According to r2SCAN meta-GGA, a neutral O vacancy (4-fold site) in Zn2Ti3O8 (R-3m) (26-atom cell, from the pure elements) (remark: doubtful: it includes the strain energy of another functional's geometry) has a formation energy of 5.96 eV.
At the DFT (PBE) level, the (11-20) surface of GaAlPSb (P3m1) (8.2 Å film) shows a calculated E$_{g}$ (direct) of 1.174 eV.
According to DFT (PBEsol), ordered Ge$_{0.75}$Si$_{0.25}$O$_{2}$ (C2/m, no. 12) has an a-axis length of 8.719 Å, a unit-cell parameter b of 5.669 Å, a cell length c of 4.375 Å, a ρ of 5.743 g/cm³, an average distance from each atom to its closest neighbor of 1.826 Å and a cell angle beta (conventional cell) of 90.19 °.
According to r2SCAN+rVV10, NbSb$_{5}$O$_{6}$ (I4/mmm, no. 139) has a mean density of states in a window of roughly ±0.4 eV centred on E$_{F}$ of 0.212 states/eV per atom.